DFT results

Task: estimate the r2SCAN result for Sr2Pt5Au5 (Pmmm) (remark: metallic, and in good metals electrons carry most of the heat).
Answer: bulk over shear modulus 2.58, longitudinal sound speed 3.76 km/s, transverse sound speed 1.90 km/s, mean sound speed 2.13 km/s, Debye temperature 234 K and minimum lattice thermal conductivity 0.57 W/(m K)

Task: estimate the r2SCAN result for LiH (Fm-3m).
Answer: bulk over shear modulus 0.82, longitudinal sound speed 10.8 km/s, transverse sound speed 7.35 km/s, mean sound speed 8.02 km/s, Debye temperature 1192 K and minimum lattice thermal conductivity 3.5 W/(m K)
As measured, it has a longitudinal speed of sound of 10.67 km/s (polycrystal, 298 K, 6Li isotope, ultrasound), a transverse speed of sound of 6.83 km/s (polycrystal, 298 K, 7Li isotope, Voigt average of single-crystal constants, ultrasound) and a Debye temperature of 1190 K (calorimetric, 7Li isotope, low-temperature value).

Q: What does r2SCAN+rVV10 give for CaSn(H2PO2)6 (R-3)?
A: The bulk over shear modulus is 1.65, the longitudinal sound speed is 3.58 km/s, the transverse sound speed is 2.07 km/s, the mean sound speed is 2.30 km/s, the Debye temperature is 300 K and the minimum lattice thermal conductivity is 0.82 W/(m K).

Q: What does r2SCAN give for NiTi$_{2}$P$_{5}$ (Pnma, #62) (remark: metallic, and in good metals electrons carry most of the heat)?
A: The bulk over shear modulus is 1.42, the longitudinal sound speed is 7.90 km/s, the transverse sound speed is 4.77 km/s, the mean sound speed is 5.27 km/s, the Debye temperature is 646 K and the minimum lattice thermal conductivity is 1.6 W/(m K).

Task: estimate the r2SCAN result for Ni4SnAs3 (Imm2) (remark: metallic, and in good metals electrons carry most of the heat).
Answer: bulk over shear modulus 2.53, longitudinal sound speed 5.17 km/s, transverse sound speed 2.63 km/s, mean sound speed 2.95 km/s, Debye temperature 358 K and minimum lattice thermal conductivity 0.97 W/(m K)

Q: What does r2SCAN give for Cu$_{2}$BiYO$_{2}$Se$_{2}$ (P4mm, #99)?
A: The bulk over shear modulus is 2.36, the longitudinal sound speed is 4.26 km/s, the transverse sound speed is 2.22 km/s, the mean sound speed is 2.48 km/s, the Debye temperature is 288 K and the minimum lattice thermal conductivity is 0.74 W/(m K).

Q: What does r2SCAN give for MgCu$_{2}$O$_{4}$ (Cmcm, #63)?
A: The bulk over shear modulus is 2.13, the longitudinal sound speed is 7.36 km/s, the transverse sound speed is 3.96 km/s, the mean sound speed is 4.42 km/s, the Debye temperature is 629 K and the minimum lattice thermal conductivity is 1.9 W/(m K).

Q: What does r2SCAN give for Rb$_{3}$Nb(O$_{2}$)$_{4}$ (rubidium tetraperoxoniobate) (I-42m, #121)?
A: The bulk over shear modulus is 2.18, the longitudinal sound speed is 3.73 km/s, the transverse sound speed is 1.99 km/s, the mean sound speed is 2.22 km/s, the Debye temperature is 259 K and the minimum lattice thermal conductivity is 0.66 W/(m K).

Q: What does r2SCAN give for SnNi$_{9}$Sb$_{2}$ (P4/mmm, #123) (remark: metallic, and in good metals electrons carry most of the heat)?
A: The bulk over shear modulus is 2.38, the longitudinal sound speed is 5.46 km/s, the transverse sound speed is 2.83 km/s, the mean sound speed is 3.17 km/s, the Debye temperature is 406 K and the minimum lattice thermal conductivity is 1.1 W/(m K).

Q: What does r2SCAN give for CuRhCoHf (Pmmm, #47) (remark: metallic, and in good metals electrons carry most of the heat)?
A: The bulk over shear modulus is 2.03, the longitudinal sound speed is 5.04 km/s, the transverse sound speed is 2.75 km/s, the mean sound speed is 3.06 km/s, the Debye temperature is 380 K and the minimum lattice thermal conductivity is 1.0 W/(m K).

Task: estimate the r2SCAN+rVV10 result for SnAgTe$_{2}$ (R-3m, #166) (remark: metallic, and in good metals electrons carry most of the heat).
Answer: bulk over shear modulus 2.16, longitudinal sound speed 3.62 km/s, transverse sound speed 1.94 km/s, mean sound speed 2.16 km/s, Debye temperature 214 K and minimum lattice thermal conductivity 0.46 W/(m K)

Task: estimate the r2SCAN result for Ba3Gd2O7 (I4/mmm) (remark: metallic, and in good metals electrons carry most of the heat).
Answer: bulk over shear modulus 1.92, longitudinal sound speed 4.96 km/s, transverse sound speed 2.75 km/s, mean sound speed 3.06 km/s, Debye temperature 349 K and minimum lattice thermal conductivity 0.85 W/(m K)

Q: What does r2SCAN give for praseodymium ruthenate pyrochlore?
A: The bulk over shear modulus is 2.38, the longitudinal sound speed is 6.65 km/s, the transverse sound speed is 3.45 km/s, the mean sound speed is 3.86 km/s, the Debye temperature is 490 K and the minimum lattice thermal conductivity is 1.4 W/(m K).

Q: What does r2SCAN give for Pd$_{5}$CoP (P4/mmm, #123) (remark: metallic, and in good metals electrons carry most of the heat)?
A: The bulk over shear modulus is 2.78, the longitudinal sound speed is 5.12 km/s, the transverse sound speed is 2.52 km/s, the mean sound speed is 2.83 km/s, the Debye temperature is 345 K and the minimum lattice thermal conductivity is 0.95 W/(m K).

Q: What does r2SCAN give for Mg4PtSi2 (R-3m) (remark: metallic, and in good metals electrons carry most of the heat)?
A: The bulk over shear modulus is 1.81, the longitudinal sound speed is 5.37 km/s, the transverse sound speed is 3.03 km/s, the mean sound speed is 3.37 km/s, the Debye temperature is 369 K and the minimum lattice thermal conductivity is 0.86 W/(m K).

Task: estimate the r2SCAN+rVV10 result for SrIn(BF4)F2 (P1).
Answer: bulk over shear modulus 2.66, longitudinal sound speed 2.67 km/s, transverse sound speed 1.34 km/s, mean sound speed 1.50 km/s, Debye temperature 174 K and minimum lattice thermal conductivity 0.45 W/(m K)